First-principles data

Compound, Symmetry, Theory, Result
CsK2PdF5, P4/mbm, r²SCAN, average volume per atom 18.5 Å3/atom
AgGa9Al2, C2/m, r²SCAN, K_0 63 GPa
TlBi2O4Cl, P4/mmm, r²SCAN, electron band mass 0.32 m_e
CsCrP2Se4S3, C2, r2SCAN+rVV10, Cs 5p orbital occupancy per atom 6.0; mean energy of the filled cesium 5p states measured from the valence band edge -7.69 eV; Cr 3d orbital occupancy per atom 4.7; mean energy of the filled chromium 3d states measured from the valence band edge -1.76 eV; P 3p orbital occupancy per atom 2.9; Se 4p orbital occupancy per atom 4.5